1. clinopyroxene MgGeO3 in C2/c, (001) surface, 5.1 Å film: vdW-DF (remark: doubtful: it includes the strain energy of another functional's geometry) surface energy 1.27 J/m²
2. IrMn<sub>3</sub>(0001) slab in P6<sub>3</sub>/mmc, 6.0 Å film: PBEsol (remark: doubtful) surface energy 3.23 J/m²
3. AlGaInAs<sub>3</sub>(010) slab in Imm2, 10.4 Å film: PBEsol (remark: doubtful: it includes the strain energy of another functional's geometry) surface energy 0.67 J/m²
4. delafossite PdCoO2 in R-3m, (10-10) surface, 6.6 Å film: r2SCAN surface energy 2.38 J/m²
5. chalcopyrite InLiTe<sub>2</sub>(110) slab, 6.9 Å film: PBE surface energy 0.29 J/m²
6. zinc-blende CuCl(110) slab, 5.8 Å film: PET-MAD-S 1.6 (machine-learned potential) (remark: doubtful: the cells may differ in a second way, such as a distortion that only some of them made, so their differences needn't come from the stated change) surface energy 0.01 J/m²
7. rock-salt ZrN(110) slab, 11.2 Å film: SevenNet-0 (machine-learned potential) surface energy 2.07 J/m²
8. ZnMg<sub>2</sub>O<sub>3</sub>(11-20) slab in P-3m1, 9.0 Å film: SevenNet-0 (machine-learned potential) surface energy 1.89 J/m²
9. YScAlN3 in P3m1, (11-20) surface, 4.8 Å film: PET-OMAD-S+D3(BJ) (machine-learned potential) surface energy 3.08 J/m²
10. TiGeCSi in P3m1, (11-20) surface, 5.4 Å film: PBEsol surface energy 1.31 J/m²
11. CdSb in Pbca, (001) surface, 17.1 Å film: revPBE (remark: doubtful: it includes the strain energy of another functional's geometry) surface energy 0.18 J/m²
12. ordered GeSe<sub>0.5</sub>Te<sub>0.5</sub>(010) slab in Cm, 12.1 Å film: r2SCAN surface energy 0.31 J/m²
13. MgO(001) slab, 6.3 Å film: rigid-ion Morse (force field) surface energy 1.11 J/m²; vs experimental value: surface energy = 1.2 J/m² ((001) face, extrapolated to 0 K)
14. HfZrCN in R3m, (11-20) surface, 4.9 Å film: SevenNet-l3i5 (machine-learned potential) surface energy 2.93 J/m²
15. B1 LaS(001) slab, 17.4 Å film: PBEsol surface energy 0.68 J/m²
16. B2 AuZn in Pm-3m, (110) surface, 6.7 Å film: PBEsol (remark: doubtful: it includes the strain energy of another functional's geometry) surface energy 1.05 J/m²